- stishovite (O2Si) in P42/mnm: MACE-MPA-0 (machine-learned potential) energy relative to the P6422 structure 193.6 meV/atom